DFT results

At the r²SCAN+rVV10 level, YCuGe (P63/mmc) shows a formation energy of -0.78 eV per atom.